DFT results

Crystal  Symmetry  Method  Remark  Highest Γ-point phonon frequency [cm-1]
Ir-Rh-Al compound Ir2RhAl8  #71  PET-OMat-S (machine-learned potential)  without LO-TO splitting  381
MoGeO4  #109  PBEsol  without LO-TO splitting  708
Pt2GeBi  #57  PET-MAD-S 1.6 (machine-learned potential)  without LO-TO splitting  211
BaRh2Zn  R3m  PET-OMat-S (machine-learned potential)  without LO-TO splitting  210